PET-MAD-S 1.6 (machine-learned potential) predicts that Ge₂Si [I4̄m2] (+2% biaxial strain in the (110) plane) (remark: without LO-TO splitting) has a top zone-centre optical mode of 391 cm-1.
DFT-PBE gives NaSb [P4/mmm] (on the lattice of NaBi) (remark: without LO-TO splitting) a top zone-centre optical mode of 143 cm-1.
DFT-PBEsol gives rock-salt TiC [Fm-3m] (remark: without LO-TO splitting) a top zone-centre optical mode of 541 cm-1.
PET-OMat-S (machine-learned potential) predicts that a nanosheet of MgH₂O₂ (remark: without LO-TO splitting) has a top zone-centre optical mode of 3830 cm-1.
DFT-r2SCAN gives LiIn [Fd3̄m] (remark: without LO-TO splitting) a top zone-centre optical mode of 282 cm-1.
DFT-r2SCAN gives ordered Hg₀.₂₅Zn₀.₇₅S₀.₅Se₀.₅ [P3m1] (remark: without LO-TO splitting) a top zone-centre optical mode of 319 cm-1.
EAM (force field) predicts that tetrataenite (NiFe) (-0.75% uniaxial strain along [001]) (remark: without LO-TO splitting) has a top zone-centre optical mode of 519 cm-1.
DFT-PBEsol predicts that ordered In₀.₅Al₀.₅N [P4̄m2] (remark: without LO-TO splitting) has a top zone-centre optical mode of 627 cm-1.
GFN1-xTB (tight binding) predicts that Ga₆N₅P [Cm] (remark: without LO-TO splitting) has a top zone-centre optical mode of 477 cm-1.
SevenNet-l3i5 (machine-learned potential) predicts that ordered ZrVGe₀.₅Si₀.₅ [P4mm] (remark: without LO-TO splitting) has a top zone-centre optical mode of 328 cm-1.
GFN1-xTB (tight binding) gives ordered InP₀.₅As₀.₂₅Sb₀.₂₅ [Cm] (remark: without LO-TO splitting) a top zone-centre optical mode of 328 cm-1.
SevenNet-l3i5+D3(BJ) (machine-learned potential) predicts that ScInN2 [P4/mmm] (remark: without LO-TO splitting) has a top zone-centre optical mode of 488 cm-1.